DFT results

Compound	Space group	System	Theory	Result
CdSiP2	I-42d	(110) surface, 14.0 Å film	r2SCAN meta-GGA	conduction band minimum below the vacuum level 4.3 eV
HfWRuC	No. 187	neutral native C interstitial, 32-atom supercell	vdW-DF-cx	mean density of states in a window of roughly ±0.4 eV centred on EF 0.534 states/eV per atom